Simulation summary

At the binary-encounter-Bethe (BEB) theory on Hartree-Fock orbitals with an ωB97M-V threshold level, gaseous AlH2(NEtMe2) (name: (ethyldimethylamine)dihydridoaluminium) (remark: not checked against measurements) shows a σ_max (total electron-impact ionization) of 17.1 Å² and an E(σ_max) for electron-impact ionization of 68 eV. At the PBE0-D3(BJ)//ωB97X-D3(BJ) level, the gas-phase dissociative electron attachment e⁻ + Si(NMe2)4 → Si(NMe2)3 + NMe2⁻ (remark: not checked against measurements) shows a minimum energy thermochemically required for the reaction at 0 K of 3.59 eV. According to DFT (r2SCAN), aluminum (Al) in Fm3̄m (under (110)[001] shear, all other stress components relaxed) (remark: past the first instability in r2SCAN) has a volume strain ε_V under 21% applied shear strain of 4.6 %, a volume strain ε_V under 24.5% applied shear strain of 6.2 %, a volume strain ε_V under 28% applied shear strain of 8.0 %, a volume strain ε_V under 31.5% applied shear strain of 9.8 % and a volume strain ε_V under 35% applied shear strain of 11.9 %. At the rev-vdW-DF2//r²SCAN+rVV10 level, the reaction O-H* + Mo(PhEt)2 → O-Mo(PhEt)(PhEt·H)* (Mo(PhEt)2 = bis(ethylbenzene)molybdenum) on methylated amorphous SiO₂ with 2.8 Si-CH₃/nm² and 1.4 OH/nm² (model of SiOCH) (in-plane cell area 1.45 nm²) (remark: not checked against measurements; one patch of a glass that a learned potential made; the slab may have a lower form) shows a reaction energy from the separated reactants to the adsorbed products of -0.47 eV. At the r²SCAN + spin-orbit coupling level, ordered Mg₀.₇₅Hg₀.₂₅ in P6₃/mmc (crystal structure from r2SCAN) shows a resistivity–mean free path product for transport along a, constant-λ approximation of 19.5 ×10⁻¹⁶ Ω m², a (ρ₀λ)_c, constant mean free path of 25.6 ×10⁻¹⁶ Ω m² and a ρ·λ (constant-MFP model, with ρ taken as 3/Tr σ) of 21.2 ×10⁻¹⁶ Ω m². According to DFT (r2SCAN), an O atom (bonded to 2 In and 1 Ga; 2.84 Å from the defect) at interstitial H (charge -1; as H on metal; nearest metals In at 1.9 Å, In at 2.0 Å, Ga at 2.8 Å, Ga at 3.2 Å and In at 3.4 Å) in a-InGaO (In:Ga = 3:1) (remark: not checked against measurements; a learned potential made the glass; usually not the lowest form at this charge; without the cell's charged background, about 0.2 eV higher per unit of positive charge; with the core hole its sign may differ) has an O 1s binding energy shift without final-state effects, relative to the O average in the defect-free film of 0.05 eV and an O 1s binding energy shift in the initial-state approximation, relative to the same atom without the defect of -0.20 eV. According to HSE06 (partly with r²SCAN force constants) + T-matrix and Boltzmann transport, a substitutional Ag impurity at the C site (Ag_C) in 3C-silicon carbide in F4̄3m (+3 charge state, 1 × 10²⁰ defects per cm³, excluding phonon scattering by free carriers) (remark: the same calculation in r2SCAN missed its lab check on dopants that give free carriers; the defect's scattering is probably a little low; from a small supercell, whose images affect the defect strongly) has a phonon heat conductivity at a temperature of 200 K of 210 W/m-K, a phonon heat conductivity at a temperature of 400 K of 145 W/m-K and a phonon heat conductivity at a temperature of 600 K of 110 W/m-K. At the LAK level, B2 LaMg in Pm-3m (r2SCAN structure) shows a ρ₀λ product (constant mean free path approximation) of 16.1 ×10⁻¹⁶ Ω m². At the ωB97M-V//ωB97X-D3(BJ) level, the gas-phase dissociation GaH2(AsH3) → GaH2 + AsH3 (remark: not checked against measurements) shows a bond dissociation energy at 0 K of 0.28 eV. According to hybrid DFT (HSE06), a substitutional Si impurity at the Mo site (Si_Mo) in 2H-molybdenum disulfide has a zero-phonon line for hole capture in charge state -2 of 0.79 eV, a Franck–Condon shift for hole capture at charge -2 of 0.06 eV, a vertical emission energy for radiative hole capture by the -2 state of 0.73 eV and a PL FWHM (300 K, hole capture, initial charge -2) of 0.13 eV. At the hybrid DFT (HSE06) level, interstitial H in amorphous Ga-Zn-O with an Ga/Zn atomic ratio of 1/5 (sample #5, 150 atoms) (remark: a learned potential made the glass; not checked against measurements; the RPA puts such levels lower in energy) shows a depth of the (+1/-1) level below the conduction band edge with each charge state at its most stable site and only the hydride counted at -1 of -0.67 eV and a (+1/-1) charge transition level below the conduction band minimum, between the most stable site of each charge state of -0.41 eV. At the r²SCAN+rVV10 level, one W atom on free-standing monolayer 1H-WSe2 with two neighbouring empty Se columns (where it lands) (remark: this method missed its lab check) shows a normal distance to the central plane of the 2D layer of 1.47 Å. At the DFT (r2SCAN) level, the bcc Mo(110) / fluorite AuAl2(110) junction (stacking listed from the bottom, 4:1 coincidence supercell, up to 2.4% strain, close-packed rows aligned) (remark: this method missed its lab check; an idealized interface) shows an interfacial work of adhesion, AuAl₂ overlayer on Mo of 3.60 J/m^2. According to DFT (r2SCAN), o-HfO₂ (Pca2₁, polar) ((111)-oriented film under +1% epitaxial (biaxial) strain, coherent switching by the shift-across (SA) path through Pbcm) (remark: not checked against measurements) has a polarization switching barrier of 190.9 meV per formula unit and a ½ΔP on switching, c-axis component of 70.8 μC cm⁻². According to HSE06 + transition-state theory with r²SCAN prefactors, H_i in amorphous InGaZnO₄ generated with a cooling rate of 270 K/ps (averaged across sites) (remark: a learned potential made the glass; not checked against measurements) has a log₁₀ Γ (Γ in s⁻¹), minimum-barrier O-to-O proton hop, charge +1, T = 100 °C of 5.0, a log₁₀ Γ (Γ in s⁻¹), minimum-barrier O-to-O proton hop, charge +1, T = 250 °C of 7.3 and a log₁₀ Γ (Γ in s⁻¹), minimum-barrier O-to-O proton hop, charge +1, T = 400 °C of 8.6. At the r²SCAN+rVV10 with HSE06 band edges level, a substitutional Ti impurity at the Zn site (Ti_Zn) in zinc blende ZnTe (remark: this method missed its lab check on levels) shows a zero-phonon energy for electron capture at a centre of charge +1 of 1.53 eV, an E_rel (e⁻ capture at q = +1) of 0.15 eV, a mean phonon energy ħω for electron capture at q = +1 of 21 meV, a HR factor S, lower limit (e⁻ capture, charge state +1) of 7.1, a classical energy barrier to non-radiative electron capture by the defect in charge state +1 of 3.18 eV and a FWHM at 300 K of the luminescence from electron capture by a centre of charge +1 of 0.21 eV. At the HSE06 on r²SCAN+rVV10 geometries level, the B-for-Al and O-for-N co-substitution pair at the (101̄0) 180° domain wall of wurtzite-structure AlN (IDB* zigzag boundary, defect charge q = +1, at (0.333, 0.667, 0) and (-0.333, 0.333, 0) in units of the non-polar parent's lattice vectors, sheet density of one defect per 93 Å², wall translated with a flat profile) (remark: not checked against measurements) shows a domain-wall motion barrier without the defect, for the same wall area of 3.071 eV. According to ωB97M-V/SMD//B3LYP-D4 with 12 explicit outer waters, the aqueous [Zr(C₂O₄)(OH)₂(H₂O)₃] complex (pentagonal bipyramidal, singlet, ligand bound by 2 carboxyl O; ligand, in any protonation state: oxalate) has a Σq_IAO(outer H2O) of 0.19 e. According to G₀W₀@r²SCAN + r²SCAN relaxation energies, Ag in an interstitial position (Agᵢ) in tetragonal zirconia (remark: a lower state may be missing; less sure for a partly filled d or f shell; a charge may not be stable; the host's gap may be too narrow; not converged with the cell's size; not checked against measurements) has a (2+/3+) charge transition level above the VBM of 1.30 eV and a (+/2+) charge transition level above the VBM of 1.25 eV. At the PBE0-D3(BJ)/SMD//B3LYP-D4 with 12 explicit outer waters level, the displacement of one H₂O from aqueous [Fe(H₂O)₆]³⁺ by Br⁻ to form [FeBr(H₂O)₅]²⁺ (remark: the same calculation in ωB97M-V/SMD missed its lab check; the method's mean absolute error on like measurements is 2.2 log units) shows a log K for binding at 25 °C of 0.7. At the r²SCAN+rVV10 level, an unsupported (1̄11) nanosheet comprising 6 cationic layers of m-HfO₂ (P21/c) (bare, doped with 1 Zr for Hf per 44 Å² cell, dopants in the middle layers) (remark: not checked against measurements) shows a solution energy (taking up monoclinic ZrO2 and giving off monoclinic HfO2) of 0.007 eV per Zr and a magnitude of the change in the vacuum-level step ΔE_vac due to doping of 0.03 eV. At the r²SCAN+rVV10 with HSE06 band edges level, a substitutional C impurity at the S site (C_S) in wurtzite cadmium sulfide in P6₃mc shows a (2+/3+) charge transition level above the VBM of 0.39 eV, a (2+/3+) charge transition level below the CBM of 1.84 eV, a (0/2+) charge transition level above the VBM of 0.62 eV, a (0/2+) charge transition level below the CBM of 1.60 eV, a (−/0) charge transition level above the VBM of 1.15 eV and a (−/0) charge transition level below the CBM of 1.08 eV. At the r²SCAN+rVV10 level, polar Pca2₁ ZrO₂ containing Pb on 6.25% of cation sites together with compensating O-site vacancies on 3.12% of O sites (unstressed, one Zr₃₀Pb₂O₆₂ SQS, +P to −P along the lowest unconstrained path located, 32 f.u. switched) shows a cell volume per cation at the saddle point of 33.87 Å³ and a calculated bandgap (at the transition state) of 3.2 eV. According to RPBE on r²SCAN geometries, Ir on Nb's site in amorphous Ni60Nb40 (mean over sites) (remark: not checked against measurements; a learned potential made the glass; only 2 sites gave a value) has a substitution energy with bulk Ir and bulk Nb as reference states of -0.43 eV.